DFT results

Co<sub>3</sub>RuCu<sub>2</sub>Al<sub>6</sub> in I4mm, tetragonal by PET-OMat-S (machine-learned potential) -> cell volume per atom 12.5 Å³/atom
YAuCuIn, (110) film, about 10 Å thick by DFT (PBEsol) -> work function φ 3.80 eV
Nb2Pt in I4/mcm, (101) surface, 12.0 Å film by r2SCAN meta-GGA -> work function φ 4.33 eV
BaPt4In in F-43m, neutral In-on-Pt antisite, 24-atom cell, from the pure elements by r2SCAN meta-GGA -> defect formation energy 0.16 eV